1. cobalt(0001) coating on zircon-type scandium phosphate (100): r²SCAN+rVV10 with HSE06 band edges electron barrier 2.18 eV
2. interstitial Cl at the ScSi(010)/Si(001) interface, 1.69×10¹⁴ per cm²: hybrid DFT (HSE06) (remark: another sort of site lies lower; the Fermi level reaches a band edge; a lone dopant may differ; an idealized interface; the same calculation in r2SCAN failed its lab check) electron barrier 0.00 eV, hole barrier 1.15 eV
3. Pt3Sn(111) coating on fluorite-type calcium fluoride (111): r²SCAN+rVV10 with HSE06 band edges electron barrier 4.51 eV
4. Si2CN4(100) (Aea2) covered by magnesium stannide (111) (Fm-3m): r²SCAN+rVV10 work of separation 1.02 J/m², shortest distance across 1.98 Å, interface dipole -1.37 eV
5. HfS2 on MoSi2N4: r²SCAN+rVV10 with HSE06 band edges (remark: this method failed a lab check: barrier for holes) hole barrier from the lower sheet into the upper 0.929 eV
6. Al2Hf2O7/tungsten diselenide monolayer gate stack: DFT (r2SCAN) (remark: a learned potential made the glass; this method failed its lab check) insulator density 6.537 g/cm³, insulator's optical permittivity 3.517
7. C2/c Ta2O5(100) on C2/c Nb2O5(100): r²SCAN+rVV10 work of separation 2.45 J/m², shortest distance across 2.10 Å, interface dipole 0.13 eV
8. crystalline MoAlN2/zirconia gate stack, with 7 O/nm² at the interface: DFT (r2SCAN) (remark: a learned potential made the glass; this method failed its lab check) effective work function 4.668 eV
9. TiNBr on MoSe2: r²SCAN+rVV10 with HSE06 band edges (remark: unreliable, as it has next to no gap; this method failed a lab check: barrier for holes) hole barrier from the lower sheet into the upper 1.333 eV
10. phosphorus pentoxide/3C-SiC gate stack: dielectric-dependent PBE0 (remark: a learned potential made the glass; this method failed its lab check) calculated insulator gap 8.908 eV
11. potassium niobate/strontium titanate heterojunction, strained to SrTiO3 (001): a dielectric-dependent hybrid + spin-orbit coupling hole barrier from the first layer into the second -0.245 eV, calculated first layer's gap 2.983 eV, calculated second layer's gap 3.447 eV
12. chromium(111) (Im-3m) covered by platinum diselenide (0001) (P-3m1): r²SCAN+rVV10 work of separation 1.81 J/m², shortest distance across 2.37 Å, contact potential 1.20 eV
13. holmium nitride (100) (Fm-3m) covered by copper(I) chloride (100) (F-43m): r²SCAN+rVV10 work of separation 1.19 J/m², shortest distance across 1.90 Å, interface dipole 1.64 eV
14. ErSb on Si(111): DFT (r2SCAN) interface energy 0.79 J/m²
15. aluminum(001) coating on FeB-type titanium monoboride (210): r²SCAN+rVV10 spacing 1.69 Å
16. indium(101) coating on β-YF3-type yttrium fluoride (010): r²SCAN+rVV10 with HSE06 band edges electron barrier 3.52 eV